| crystal | space group | case | theory | remark | result |
|---|---|---|---|---|---|
| Nb3S4 | P6_3/m, #176 | neutral interstitial Nb (Nb_i), 28-atom supercell, Nb-rich conditions | PET-MAD-S 1.6 (machine-learned potential) | - | energy of formation 2.25 eV |
| KNaBi8O12I2 | Immm, #71 | - | DFT-PBE | - | electron band mass 0.34 m₀ |
| Al2PAs | P-4m2, #115 | neutral As-on-Al antisite (AsAl), calculated in a cell of 32 atoms | DFT-r2SCAN | - | computed largest E_g near the Fermi energy 0.662 eV; computed highest occupied to lowest unoccupied eigenvalue gap 0.354 eV |
| Fe3CoPtNi | P3m1, #156 | (11-20) facet, 4.0 Å thick film | EAM (force field) | - | γ_surf 2.17 J/m² |
| NbW2Si6 | Fmmm | (001) surface, 13.7 Å film | DFT-PBEsol | - | E_vac − E_F 4.44 eV |
| WMoS3Te | - | sheet | DFT-PBEsol | doubtful | electron affinity 4.33 eV |
| GaAl2As3 | - | (100) film, about 10 Å thick ({110} on the underlying cubic axes), with Sb for the outermost As | DFT-PBEsol | - | electron affinity 4.39 eV |
| Y2CoAgSb2 | R3m, #160 | (11-20) facet, 9.1 Å thick film | WC | - | electron affinity 3.16 eV |
| WMoO6 | Amm2 | sheet, 3 layers | rev-vdW-DF2 | - | ⟨d_NN⟩ 1.811 Å; thickness excluding van der Waals radii 21.20 Å; avg. interlayer spacing 7.401 Å |
| AlGa2N3 | Cmc21 | - | PBE+D3(BJ) | - | alloy formation enthalpy from the P63mc parent compounds AlN and GaN 1.083 meV per atom |
| RuCoNiGe6 | P3m1 | - | DFT-PBE | - | density of states N(E) averaged over approximately E_F ± 0.2 eV 0.496 states/eV per atom |
| Na4TlCl4Br | R-3m | (11-20) surface, 8.1 Å film | DFT-PBEsol | - | E_vac − E_VBM 5.82 eV |
| FeCu | P4/mmm, #123 | (1 1 0) facet, 3.5 Å thick film | RPBE | doubtful: it includes the strain energy of another functional's geometry | γ_surf 1.53 J/m² |
| InAlPAs | R3m, #160 | - | DFT-r2SCAN | doubtful: it includes the strain energy of another functional's geometry | enthalpy of formation -0.48 eV atom⁻¹ |
| C3Si3N8 | Pm, #6 | neutral missing N atom (VN) (site 4 of 8), vs. pure elements, 42 atoms/cell | MACE-MPA-0 (machine-learned potential) | - | energy of formation -0.08 eV |
| W5Mo | Cmmm, #65 | (0 1 0) facet, 8.9 Å thick film | optB88-vdW | - | density of states N(E) averaged over approximately E_F ± 0.2 eV 0.743 states/eV per atom |